DFT results

At the r2SCAN level, an O atom (bonded to 1 Ga and 2 Zn; to 1 In, 1 Ga and 2 Zn without the defect; 2.88 Å from the defect) at an O vacancy (charge 0; the missing O was bonded to 1 In, 1 Ga and 2 Zn; nearest metals In at 1.5 Å, Zn at 1.8 Å, Ga at 2.0 Å, Zn at 2.5 Å and Ga at 3.6 Å) in amorphous In-Ga-Zn oxide (In:Ga:Zn = 1:3:2) (remark: not checked against measurements; a learned potential made the glass; with the core hole its sign may differ) shows an initial-state chemical shift of the O 1s binding energy from its mean in the defect-free film of -0.07 eV and a ΔE_B(O 1s, initial state) with respect to the same site in the defect-free cell of 0.11 eV.
According to PBEsol on r²SCAN geometries, the recoil ejection of Mo from the surface of initially bare Mo(100), then modified (added N: 1.3 per nm²) (kick along the outward normal to the Mo atom, which has 9 Mo-Mo and 1 Mo-N bonds to the surface and lies 0.60 Å below the highest atom, 0.79 nm² cell at 0 K) (remark: the same calculation in r2SCAN missed its lab check on differences between elements' cohesive energies) has a frozen-geometry removal energy E_rem of neutral Mo of 8.17 eV.
At the r²SCAN on PBEsol geometries level, random substitution of rhodium by indium in cubic metallic rhodium (Rh) [Fm-3m, #225] (c = 2.9/100 per lattice site) shows a DOS at E_F of 1.2 states/(eV atom).
According to HSE06, a defect pair of O-site F and O-site F (F_{O}–F_{O}) in theta-aluminium oxide (charge +1, spin 1/2, on the O site with 3 Al at a mean 1.83 Å and the O site with 3 Al at a mean 1.79 Å, about C1 symmetry, nucleus: F with 3 Al at 1.84 to 1.98 Å, part of the defect, 1.9 Å from the atom with the most spin) (remark: this charge is never the stable one; in a test radical the isotropic part was over 25% off the all-electron value) has a smallest-magnitude ¹⁹F HFC tensor principal component of 1496 MHz, an intermediate-magnitude principal value of the ¹⁹F hyperfine tensor of 1501 MHz, a ¹⁹F hyperfine A-tensor eigenvalue with the largest absolute value of 1860 MHz and a core-polarisation correction to a_iso(¹⁹F) of -51.0 MHz.